Within rev-vdW-DF2, N adatom overlayer on Al/Rh-terminated RhAl(110) (1.01 nm² cell) (remark: not checked against measurements) is found to have a mean formation energy per adsorbate (1.0 per nm², against N2(g)) of 0.04 eV and a mean formation energy per adsorbate (4.0 per nm², against N2(g)) of 0.07 eV.
Pca2_1 ZrO2:Ge with 6.25% Ge on the cation sublattice and 3.12% uncompensated O vacancies on the O sublattice (stress-free, one quasi-random Zr30Ge2O62 cell, single domain, axis 1 the long one and 3 along the polarization as counted from fluorite) was studied in r2SCAN+rVV10, where its clamped-ion elastic constant C33 equals 405 GPa.
Within r2SCAN+rVV10//rev-vdW-DF2, the reaction Rh(CO)2* → Rh(CO)* + CO* on Si-terminated MnP-type RhSi(011) (axes b < a < c) (remark: this method puts whole depositions too far uphill) is found to have a reaction energy (each species adsorbed separately) of 0.66 eV.
The etch step (*Si)SiBr3 + HBr(g) → *SiH + SiBr4(g) (HBr breaking the last Si-Si back bond; once the site has reacted with 2 HBr) on Si(100)-(2×1), with one H on each dimer atom (1.18 nm² cell) was studied in HSE06-D3(BJ)//r2SCAN+rVV10 (remark: not checked against measurements), where its adsorption energy before reaction (negative if bound) equals -0.27 eV.
Within HSE06 + Boltzmann transport with a constant mean free path, Ni8Bi8SI [P4] (r2SCAN structure) (remark: not checked against measurements) is found to have a transverse orbital magnetoresistance Δρ/ρ (averaged over three axes, with field times mean free path at 100 T nm) of 2.5 %, a transverse orbital magnetoresistance Δρ/ρ (averaged over three axes, with field times mean free path at 1000 T nm) of 73 %, a longitudinal orbital magnetoresistance Δρ/ρ (averaged over three axes, with field times mean free path at 100 T nm) of 0.91 % and a longitudinal orbital magnetoresistance Δρ/ρ (averaged over three axes, with field times mean free path at 1000 T nm) of 18 %.
a freestanding 9-cation-layer (010) slab cleaved from bulk C2/m β-Ga2O3 (indexed on a 12.2 × 3.0 × 5.8 Å cell, bare) was studied in PBEsol on r2SCAN+rVV10 geometries (remark: not checked against measurements), where its surface energy (mean of both faces) equals 1.47 J/m², its energy relative to the bulk β (C2/m) phase equals 351.2 meV per cation and its magnitude of the difference between its faces' vacuum levels equals 0.00 eV.
SiH2Cl2 on θ = 0.5 ML O (threefold hollows, 2×1) on W(110) (coverage 0.88 per nm², intact) was studied in r2SCAN+rVV10 (remark: at best metastable, as a reacted form is lower in r2SCAN+rVV10), where its deformation energy of the surface equals 0.01 eV, its deformation energy of the adsorbate equals 0.01 eV, its interaction energy of the deformed adsorbate and surface equals -0.54 eV, its nonlocal dispersion term of the adsorption energy equals -0.36 eV, its zero-point energy change on adsorption equals 0.01 eV and its highest harmonic wavenumber of the adsorbate equals 2303 cm-1.
Within PBEsol, randomly placed Si atoms on Nb sites in NbSi2 [P6222] (5.8 per 100 lattice sites, or 17% of the Nb sites) (remark: many defects may have changed form on relaxing) is found to have a root-mean-square displacement of the atoms from their lattice sites of 0.24 Å and a largest principal strain against the perfect crystal at equal volume (in any cell, uncertain by up to 2 points) of 1.0 %.
Within ωB97M-V//ωB97X-D3(BJ), the product complex of the gas-phase ligand exchange MoOCl4 + AlI3 → MoOCl3I + AlClI2 (singlet) (remark: not checked against measurements) is found to have an enthalpy at 298 K relative to the separated reactants of -96.5 kJ/mol.
the surface reaction COOH(ads) → CO(ads) + OH(ads) on Mo/N-terminated β-Mo2N(001) was studied in rev-vdW-DF2, where its C-O distance in the transition state (breaking bond) equals 1.84 Å, its magnitude of the transition state's imaginary frequency (rigid slab) equals 286 cm-1, its net Bader charge on the adsorbate in the transition state equals -0.96 e and its zero-point correction to the forward barrier equals -0.05 eV.
a shorted capacitor of polar (Pca21) Hf0.5Zr0.5O2 (001) between W(110) electrodes (8 cation planes thick, ordered alloy, bcc W strained to fit the film, abrupt single-domain model, polarization counted from cubic fluorite, with Al in place of all the outermost cations and 1/2 O removed for each outermost cation at its top interface, at the bottom electrode) was studied in TASK on r2SCAN+rVV10 geometries (remark: the same calculation in r2SCAN+rVV10 missed its lab check; includes any change in the interface's bonding), where its change in the electron barrier on polarization switching (pointing away from the electrode minus toward it) equals -0.44 eV.
one F atom replacing one O atom in a-InGaZnO4 (at an O site originally bonded to Ga at 1.89 Å, Ga at 1.89 Å, In at 2.20 Å) was studied in HSE06 (relaxed in HSE06) (remark: a learned potential made the glass; not checked against measurements; one site in one model), where its transition level below conduction band (+1/-1) equals -0.65 eV.
An N atom (bonded to H, N and C; donating an H bond to O) of intact adsorbed benzotriazole on amorphous HfO2 surface with OH at an areal density of 6.7 nm⁻² (coverage 0.84 per nm²) was studied in r2SCAN on r2SCAN+rVV10 geometries (remark: one small patch, and a learned potential made the glass), where its Bader charge of N (ground state) equals -0.86 e, its Bader charge of N (with the core hole, counting its charge) equals -0.95 e and its adsorbate's gain of Bader electrons with the core hole (which overstates the charge transfer) equals 0.17.
Within ωB97M-V//ωB97X-D3(BJ), gaseous CHFClI (name: chlorofluoroiodomethane) is found to have a C 2p share of the extra electron's orbital in the fragmented anion of 66 %, a Cl 3p share of the extra electron's orbital in the fragmented anion of 12 %, a F 2p share of the extra electron's orbital in the fragmented anion of 9 %, a C 2s share of the extra electron's orbital in the fragmented anion of 7 %, a share of the extra electron's orbital in the fragmented anion that lies outside the free atoms' occupied shells of 6 % and a root-mean-square radius of the extra electron's orbital in the fragmented anion of 1.3 Å.
cyclo-CCCH(O)CHCH adsorbed on Ru(10-11) was studied in RPBE//rev-vdW-DF2 (remark: the same calculation in rev-vdW-DF2 missed its lab check), where its formation energy (against H2O(g), CH4(g) and H2(g)) equals 7.55 eV.
the gas-phase dissociative ionization e⁻ + ZnEt(iPr) → ZnEt⁺ + iPr + 2 e⁻ was studied in PBE0-D3(BJ)//ωB97X-D3(BJ) (remark: not checked against measurements), where its thermochemical threshold energy at 0 K equals 9.41 eV.
a free-standing (110) film of 4 cation layers cut from tetragonal (P42/nmc) Hf0.5Zr0.5O2 (indexed on a 3.6 × 3.6 × 5.2 Å cell, Hf and Zr in alternate planes, with 2 × (O replaced by 2 F) on each face per 26 Å² cell) was studied in LDA on r2SCAN+rVV10 geometries (remark: not checked against measurements; the film left that phase as it relaxed, and what it became depends on the search; the bare film was held to its symmetry), where its energy change from the bare film (per O replaced by 2 F, taking up HF and giving off H2O, negative if favorable) equals -3.300 eV.
An O atom (bonded to 3 In; to 4 In without the defect; 1.78 Å from the defect) at an O vacancy (charge +2; the missing O was bonded to 4 In; nearest metals In at 2.1 Å, In at 2.2 Å, In at 2.9 Å, In at 3.0 Å and In at 3.9 Å) in amorphous In2O3 was studied in LAK on r2SCAN geometries (remark: such values missed their lab check; a learned potential made the glass), where its quadrupole coupling C_Q of ¹⁷O equals 5.34 MHz.
Within LAK on r2SCAN geometries, an O atom (bonded to 2 In and 2 Zn; 3.64 Å from the defect) at an O vacancy (charge 0; the missing O was bonded to 4 In; nearest metals In at 1.7 Å, In at 2.1 Å, In at 2.2 Å, In at 2.4 Å and Ga at 3.4 Å) in In-Ga-Zn oxide (amorphous, 3:1:2 metal atomic ratio) (remark: such values missed their lab check; a learned potential made the glass; includes a lasting rearrangement of the glass) is found to have a quadrupole coupling C_Q of ¹⁷O of 2.10 MHz.
Within ωB97M-V//ωB97X-D3(BJ), gaseous NF2Br (name: bromodifluoroamine) is found to have a N 2p share of the extra electron's orbital in the fragmented anion of 76 %, a F 2p share of the extra electron's orbital in the fragmented anion of 21 % and a root-mean-square radius of the extra electron's orbital in the fragmented anion of 1.0 Å.
one Sb atom on freestanding graphene containing a 55-77 Stone-Wales defect was studied in RPBE on r2SCAN+rVV10 geometries (remark: the same calculation in r2SCAN+rVV10 missed its lab check), where its binding energy (at its deepest site, against the free atom, positive if bound) equals -0.07 eV, its energy relative to the free atom (at the transition state for passing through) equals 6.47 eV, its energy relative to an adatom on the pristine sheet (at its deepest site) equals -0.02 eV and its energy relative to an adatom on the pristine sheet (at the transition state for passing through) equals 6.38 eV.
Within LAK on r2SCAN geometries, a Zn atom (bonded to 4 O; 3.12 Å from the defect) at an O vacancy (charge 0; the missing O was bonded to 1 In, 1 Ga and 1 Zn; nearest metals In at 1.1 Å, Zn at 1.8 Å, Ga at 2.9 Å, Zn at 3.1 Å and Zn at 3.3 Å) in amorphous In-Ga-Zn oxide (In:Ga:Zn = 1:1:4) (remark: such values missed their lab check; a learned potential made the glass) is found to have a quadrupole coupling C_Q of ⁶⁷Zn of -12.8 MHz.
gaseous Ru(NMe2) (name: (dimethylamido)ruthenium) was studied in CCSD(T)//ωB97X-D3(BJ) (remark: not checked against measurements; not a one-electron transition, so may not be a spectrum's first strong band), where its vertical ionization energy equals 6.81 eV.
the aqueous oxidation of the Si-Si bond of SiH-Si across the dimer of a nine-atom cage cut from Si(100) and capped with H (a cluster model of silicon) by HO2⁻ (3 further explicit waters, etchant at 1 mol/L, an alternative to the lowest path found, multistep oxidation) was studied in LC-ωPBE-D3(BJ)/SMD//B3LYP-D4 (remark: this method missed its lab check), where its Gibbs energy barrier at 25 °C (largest rise from the reactants or any minimum reached first) equals 76.7 kJ/mol.
A Na interstitial defect in A-La2O3 (in the growth that favours it most, with chemical potentials relative to the elements of 0 eV for Na) was studied in r2SCAN with HSE06 band edges (remark: a lower state may be missing; not checked against measurements), where its formation energy with Fermi level at valence band top (charge +1) equals -2.06 eV and its formation energy with Fermi level in mid gap equals 0.58 eV.
An In atom (neighbours O at 2.10, 2.12, 2.13, 2.15, 2.33 and 2.51 Å; nearest metal Ga at 3.09 Å; 3.2 Å from the defect) at interstitial H (charge +1; as a hydroxyl; nearest metals Ga at 2.4 Å, In at 2.6 Å, In at 2.6 Å, In at 2.9 Å and Ga at 3.2 Å) in In-Ga-Zn oxide (amorphous, 4:1:1 metal atomic ratio) was studied in r2SCAN (remark: such values missed their lab check, which had only other elements; a learned potential made the glass), where its quadrupole coupling C_Q of ¹¹⁵In equals -142 MHz and its field-gradient asymmetry η equals 0.87.
Within HSE06-D3(BJ), the band of the Si-O stretch of OH bonded to Si (mixed with the motion of the slab's own bonds; 3 modes per cell) on amorphous SiO2 with 4.1 OH per nm² (1.5 nm² cell) (remark: not checked against measurements; one small patch, and a learned potential made the glass) is found to have an infrared intensity (per cell, field normal to the surface) of 63 km/mol.
Within LAK on r2SCAN geometries, an O atom (bonded to 3 Ga and 1 Zn; 2.90 Å from the defect) at an O vacancy (charge +2; the missing O was bonded to 1 Ga and 3 Zn; nearest metals Zn at 1.9 Å, Zn at 2.4 Å, Ga at 2.8 Å, Zn at 3.0 Å and Zn at 3.1 Å) in In-Ga-Zn oxide (amorphous, 1:3:6 metal atomic ratio) (remark: such values missed their lab check; a learned potential made the glass) is found to have a quadrupole coupling C_Q of ¹⁷O of 1.78 MHz.
Within PBEsol, 2-atom Ir nucleus on Ir(111) (homoepitaxy) (lowest form found, unreacted with the surface) (remark: the same calculation in r2SCAN+rVV10 missed its lab check) is found to have a binding energy per atom against isolated adatoms (positive if bound) of 0.43 eV, an energy to detach one atom as an isolated adatom of 0.86 eV, an energy per atom relative to the bulk metal of 1.81 eV and a binding energy per atom against free atoms (positive if bound) of 6.56 eV.
A metal with a share of the trapped electrons at an O vacancy (charge 0) in amorphous In-Zn mixed oxide with a molar In-to-Zn ratio of 5:1 was studied in HSE06 ΔSCF on r2SCAN geometries (remark: not checked against measurements; a learned potential made the glass; most sites may ionize in a larger cell; some sites aren't minima in HSE06; some sites include a lasting rearrangement of the glass), where its core-level In 3d binding-energy shift (relative to its element's mean in the defect-free film, mean over the 4 sites where it's bonded to 5 O) equals -0.51 eV.
The reaction Mg-O + H2O → Mg-OH + H-O of one molecule with one Mg-O bond in MgSiO3 glass (at one 1.97 Å bond picked for a low transition state and for a low product, with the attacked Mg bonded to 4 O, and the leaving O to 1 Si and 2 Mg at angles of 91° and 141° to the bond) was studied in r2SCAN+rVV10 (remark: a learned potential made the glass), where its calculated gap of the cell at Γ (before the molecule comes) equals 4.46 eV and its calculated gap of the cell at Γ (with the molecule beside it, before it reacts) equals 4.68 eV.
an isolated neutral B–Re atom pair (lowest electronic state found, relative to the separate atoms) was studied in scalar-relativistic MP2 (remark: not checked against measurements), where its interaction energy (0.5 Å apart) equals 581.4 eV and its interaction energy (0.6 Å apart) equals 325.3 eV.